Formula; Case; Method; Remark; Result
low-cristobalite SiO₂(101) carrying 4.9 single silanol (≡Si–OH) sites per nm²; "etch step (*O)2GeF2 + HCl(g) → (*O)GeClF2 + *OH (HCl breaking the Ge-O back bond; once the site has reacted with 1 HF; Ge in place of the reacting Si atom), lateral cell size: 1.63 nm²"; r²SCAN+rVV10; -; "d(Ge–Cl) of the new bond in the product 2.09 angstrom; d(O–H) of the new bond in the product 0.96 angstrom"
Si₀.₅Ge₀.₅(100)-(2×1) with its dimer atoms each bearing one Cl; "etch step (*Ge)GeCl3 → *GeCl + GeCl2(g) (GeCl2 leaving; once the site has reacted with 2 Cl2), one Ge at the site starts with bonds of 2.17, 2.17 and 2.18 Å to Cl and 2.57 Å to another Ge, simulation cell of 1.22 nm²"; r²SCAN+rVV10; "includes the strain of a crowded layer; one random arrangement of the alloy"; bond length of the newly formed Ge–Cl bond in the product state 2.28 angstrom
dimerized Ge(100)-(2×1), θ(H) = 1 ML, one H on every dimer atom; reaction Ge-H* + HfCl4 → Ge-Cl* + HfHCl3 (ligand's swap with surface hydrogen), 1.28 nm² simulation cell; r²SCAN+rVV10; -; d(Ge-Cl) of the new bond, product 2.19 angstrom